formula, symmetry, case, theory, remark, IP [eV]
monoclinic MoW3S7Se, No. 6, "two-dimensional (2D) nanosheet, 1 layer", DFT-LDA, doubtful, 5.8
monoclinic HgCu2GeS3Te (010), No. 8, 4.0 Å film, optB88-vdW, -, 5.8
orthorhombic SrO2 (110), No. 71, 9.1 Å film, HISS, -, 5.5
rhombohedral CrCl3, -, "two-dimensional (2D) nanosheet, 2 layers", vdW-DF-C09, -, 6.4
monoclinic Bi5SbS4Te5, No. 8, "two-dimensional (2D) nanosheet, 2 layers", r²SCAN+D3(BJ), doubtful, 5.8
rhombohedral In2SrP2 (11-20), No. 166, 4.1 Å film, HSEsol, -, 4.1
Ge2O3, R-3, "sheet, 1 layer", r2SCAN meta-GGA, -, 6.3
trigonal Al2Si2P3Br3, No. 157, "two-dimensional (2D) nanosheet, 3 layers", r²SCAN+D3(BJ), doubtful, 6.4
tetragonal Pb2SSe (110), No. 141, 8.5 Å film, DFT-LDA, -, 4.9
AlLiP2S6, -, "Te atom occupying a P lattice site (Te_P) in a sheet, 1 in 8", DFT (PBEsol), -, 5.6
Mg2Al2Se3Te2, P-3m1, "sheet, 1 layer", HISS, -, 5.9
Pb5SSe3Te, Cm, "(010) surface, 8.7 Å film", DFT (PBEsol), -, 4.7
tetragonal HgSb2 (110), No. 141, 4.1 Å film, r²SCAN+SOC, -, 4.4
KSbF6, Fm-3m, "(001) surface, 4.5 Å film", PBEsol+D3(BJ), -, 9.1
InTl4I5, -, "slab model of the (010) surface, about 10 Å thick, with Ag for the outermost In", r2SCAN meta-GGA, -, 5.2
rhombohedral Ga4BP5 (11-20), No. 160, 7.4 Å film, r2SCAN meta-GGA, -, 5.6
tetragonal PtTl2Cl4Br2 (101), No. 139, 22.8 Å film, HSE06 hybrid DFT, -, 7.4
orthorhombic Cd2MgS3 (100), No. 36, 6.1 Å film, WC, -, 6.1
orthorhombic HgMgS2 (100), No. 33, 14.2 Å film, vdW-DF2, -, 6.2
tetragonal TiNaK2OF5 (100), No. 107, 8.8 Å film, HSE12s, -, 8.4
Cs3AuO, P63/mmc, "(10-10) surface, 13.4 Å film", HSE06 hybrid DFT, -, 3.6
ferropseudobrookite (Ti2FeO5), -, "(001) surface, 5.0 Å film", r2SCAN meta-GGA, -, 3.9
monoclinic CoSBr, No. 12, "two-dimensional (2D) nanosheet, 1 layer", rev-vdW-DF2, -, 5.8
double perovskite TiNiLa2O6 (010), -, 11.1 Å film, DFT (PBEsol), -, 4.9